{"formula": "c-Si", "case": "N-Au pair (NSi–AuSi), q = -1, point group Cs", "xc": "HSE06 at r2SCAN's lattice", "N–Si separation averaged over 3 neighbours of the defect's nitrogen atom (64-site supercell, single-k-point sampling) [angstrom]": 1.847}